Q: What does r2SCAN+rVV10 give for K₂Pu₃S₆ (C2/m, No. 12)?
A: The total magnetic moment per atom is 1.27 μB/atom.

Q: What does r²SCAN give for CrCuAu6 (P4/mmm)?
A: The total magnetic moment per atom is 0.57 μB/atom.

Task: estimate the r²SCAN result for Cr₂FeAl (F-43m, No. 216).
Answer: total magnetic moment per atom 0.25 μB/atom

Q: What does r2SCAN+U give for CdNpTiO₆ (P-31c, No. 163)?
A: The total magnetic moment per atom is 0.11 μB/atom.

Task: estimate the r2SCAN+U result for sarcopside Fe3(PO4)2 (P21/c).
Answer: total magnetic moment per atom 0.31 μB/atom

Task: estimate the r2SCAN+rVV10 result for Rb₂CaUSe₄ (P2/m, No. 10).
Answer: total magnetic moment per atom 0.25 μB/atom

Q: What does r2SCAN+U give for KCr(CO₃)(PO₄) (P2₁, No. 4)?
A: The total magnetic moment per atom is 0.18 μB/atom.

Q: What does r2SCAN+U give for CsBa2UO5 (Immm)?
A: The total magnetic moment per atom is 0.00 μB/atom.

Task: estimate the r2SCAN+rVV10 result for Rb₃NpSe₄ (P2/c, No. 13).
Answer: total magnetic moment per atom 0.00 μB/atom

Task: estimate the r²SCAN result for Nb14VSn (P4/mmm).
Answer: total magnetic moment per atom 0.00 μB/atom

Task: estimate the r2SCAN+rVV10 result for CsFe₄HC₁₃O₁₃ (Cc, No. 9).
Answer: total magnetic moment per atom 0.00 μB/atom

Q: What does r2SCAN+rVV10 give for Rb₃MnSc₃S₈ (R-3m, No. 166)?
A: The total magnetic moment per atom is 0.00 μB/atom.

Task: estimate the r²SCAN result for Ca2Eu2P2O (I4/mmm).
Answer: total magnetic moment per atom 2.00 μB/atom

Task: estimate the r²SCAN result for Fe₆RhPt₅ (Immm, No. 71).
Answer: total magnetic moment per atom 1.82 μB/atom

Q: What does r²SCAN give for W₂CoIr (P4/mmm, No. 123)?
A: The total magnetic moment per atom is 0.00 μB/atom.

Task: estimate the r²SCAN result for K₂PdF₅ (P4/mmm, No. 123).
Answer: total magnetic moment per atom 0.00 μB/atom

Q: What does r²SCAN give for TiPt5P (P4/mmm)?
A: The total magnetic moment per atom is 0.00 μB/atom.

Q: What does r²SCAN give for TaMnSi₂ (Immm, No. 71)?
A: The total magnetic moment per atom is 0.00 μB/atom.

Task: estimate the r²SCAN result for LaMnAgSi₂ (I-4m2, No. 119).
Answer: total magnetic moment per atom 0.81 μB/atom

Task: estimate the r²SCAN result for K₂CuF₄ (I4/mmm, No. 139).
Answer: total magnetic moment per atom 0.14 μB/atom

Task: estimate the r2SCAN+rVV10 result for GdPuSe₂ (R-3m, No. 166).
Answer: total magnetic moment per atom 0.34 μB/atom

Task: estimate the r2SCAN+rVV10 result for Cs2EuCl5 (Pnma).
Answer: total magnetic moment per atom 0.75 μB/atom

Task: estimate the r2SCAN+rVV10 result for Mn₂Se₃S (P-3m1, No. 164).
Answer: total magnetic moment per atom 1.00 μB/atom

Task: estimate the r²SCAN result for TaMnFe4 (F-43m).
Answer: total magnetic moment per atom 1.98 μB/atom

Task: estimate the r2SCAN+rVV10 result for Tl₂Mn₂TiTe₆ (C2/m, No. 12).
Answer: total magnetic moment per atom 0.74 μB/atom

Task: estimate the r²SCAN result for Cr₂N (P2₁/c, No. 14).
Answer: total magnetic moment per atom 0.00 μB/atom

Task: estimate the r²SCAN result for ZnCrN2 (I-42d).
Answer: total magnetic moment per atom 0.50 μB/atom

Q: What does r²SCAN give for MnPS (Pmn2₁, No. 31)?
A: The total magnetic moment per atom is 0.00 μB/atom.

Q: What does r2SCAN+rVV10 give for RbCeFeS₃ (Cmcm, No. 63)?
A: The total magnetic moment per atom is 0.50 μB/atom.

Task: estimate the r²SCAN result for TiVPt₆ (P4/mmm, No. 123).
Answer: total magnetic moment per atom 0.21 μB/atom

Task: estimate the r²SCAN result for LiAgPu2S4 (P2/m).
Answer: total magnetic moment per atom 1.25 μB/atom

Task: estimate the r2SCAN+U+rVV10 result for Mn4SiO4(TeO3)Cl2 (P21/m).
Answer: total magnetic moment per atom 0.00 μB/atom